Computed values

PBE+D3(BJ) run on VSSe in P3m1, #156, two-dimensional crystal, 2-layer-thick film finished: average DOS within approximately ±0.2 eV of the Fermi level = 0.818 states/eV per atom
BLYP run on Fe₂CoPd(110) in P4/mmm, #123, thickness t = 7.8 Å finished: average DOS within approximately ±0.2 eV of the Fermi level = 0.885 states/eV per atom, largest local magnetic moment (spin contribution) = 3.060 μ_B
GGA-PBEsol run on Ni₂ZnGa in P4/mmm, #123 finished: average DOS within approximately ±0.2 eV of the Fermi level = 0.527 states/eV per atom, mean Fermi speed = 5.304 10⁵ m/s, Voigt–Reuss–Hill shear modulus = 39.58 GPa, E_Hill = 110.3 GPa, stiffness matrix element C11 = 180.4 GPa, stiffness matrix element C12 = 170.7 GPa
GGA-PBE run on RuGe2 in Fm-3m finished: average DOS within approximately ±0.2 eV of the Fermi level = 0.801 states/eV per atom, mean Fermi speed = 4.596 10⁵ m/s
DFT-LDA run on rocksalt hafnium carbide(110), thickness t = 4.8 Å finished: average DOS within approximately ±0.2 eV of the Fermi level = 0.491 states/eV per atom
GGA-PBEsol run on ZrNb₂CN₂ in I4/mmm, #139 finished: average DOS within approximately ±0.2 eV of the Fermi level = 0.399 states/eV per atom
revPBE run on Mn₂Fe₃(100) in C2/m, #12, thickness t = 3.5 Å (remark: doubtful) finished: average DOS within approximately ±0.2 eV of the Fermi level = 1.804 states/eV per atom
r²SCAN+rVV10 run on TiVP₂Te₆ in C2, #5, two-dimensional crystal, 1-layer-thick film finished: average DOS within approximately ±0.2 eV of the Fermi level = 0.273 states/eV per atom, spin polarization near the Fermi level = -12.43 %, largest local magnetic moment (spin contribution) = 2.340 μ_B
DFT-LDA run on Ni₃Sn₄(110) in C2/m, #12, thickness t = 7.8 Å finished: average DOS within approximately ±0.2 eV of the Fermi level = 0.679 states/eV per atom
GGA-PBEsol run on AuS in P63mc, (10-10) surface, 13.2 Å film finished: average DOS within approximately ±0.2 eV of the Fermi level = 0.692 states/eV per atom
GGA-PBEsol run on NbSiC2 in R3m, (11-20) surface, 4.8 Å film finished: average DOS within approximately ±0.2 eV of the Fermi level = 0.265 states/eV per atom
GGA-PBEsol run on SrBi₃, (111)-oriented film, ca. 12 Å thick, outermost bismuth exchanged for thallium (remark: doubtful) finished: average DOS within approximately ±0.2 eV of the Fermi level = 0.362 states/eV per atom